Simulation summary

formula  functional  remark  result
K (110) in contact with Al-terminated Ti<sub>2</sub>AlC (0001)  r2SCAN+rVV10  -  ideal work of separation 0.69 J/m^2; metal–substrate work of adhesion W<sub>a</sub> (not exceeding 2σ_metal) 0.26 J/m^2; contact angle θ 0 °; equilibrium interface separation d<sub>eq</sub> 3.11 Å
Hf (10-11) (P6<sub>3</sub>/mmc)/Cu<sub>2</sub>ZnSnSe<sub>4</sub> (100) (I-4) stack  r2SCAN+rVV10 with HSE06 band edges  this method failed a lab check: a barrier's change between two metals on one substrate  n-type Schottky barrier 0.04 eV; p-type Schottky barrier 0.73 eV
NbPtSi/Si (111) interface  r2SCAN with HSE06 band edges  this method failed its lab check  n-type Schottky barrier 0.42 eV; p-type Schottky barrier 0.70 eV
VGe<sub>2</sub>/GaSb (110) interface  r²SCAN  -  energy per unit interface area 1.18 J/m^2
Cd (10-10) (P6<sub>3</sub>/mmc)/Zr<sub>3</sub>Te (100) (I-4) stack  r2SCAN+rVV10  -  ideal work of separation 2.03 J/m^2; smallest cross-interface atomic separation 2.98 Å; work function of Cd minus that of Zr<sub>3</sub>Te 0.94 eV
HfIr<sub>3</sub>/ZnO (10-10) interface  r²SCAN  -  energy per unit interface area -0.36 J/m^2
P212121 Ag2SiO3(011) on Fd-3m C(110)  r2SCAN+rVV10  -  smallest cross-interface atomic separation 1.43 Å
MoO<sub>2</sub> (100) (P4<sub>2</sub>/mnm)/SrSb<sub>2</sub>O<sub>6</sub> (10-11) (P-31m) stack  r2SCAN+rVV10  this method failed a lab check: work of separation  ideal work of separation 1.30 J/m^2
Zr<sub>2</sub>Pd/GaN (0001) interface  r2SCAN with HSE06 band edges  this method failed its lab check  n-type Schottky barrier 1.24 eV; p-type Schottky barrier 1.91 eV
TiB<sub>2</sub> (0001) (P6/mmm)/Fe<sub>4</sub>N (111) (Pm-3m) stack  r2SCAN+rVV10  -  ideal work of separation 5.65 J/m^2; smallest cross-interface atomic separation 2.09 Å; work function of TiB<sub>2</sub> minus that of Fe<sub>4</sub>N -0.81 eV
SrSn<sub>2</sub>As<sub>2</sub> (0001) (R-3m)/GaP (110) (F-43m) stack  r2SCAN+rVV10  this method failed a lab check: work of separation  ideal work of separation 0.53 J/m^2
TaS<sub>2</sub> (0001) (P6<sub>3</sub>/mmc)/PdCoO<sub>2</sub> (0001) (R-3m) stack  r2SCAN+rVV10  -  ideal work of separation 3.08 J/m^2; smallest cross-interface atomic separation 2.26 Å; work function of TaS<sub>2</sub> minus that of PdCoO<sub>2</sub> 1.55 eV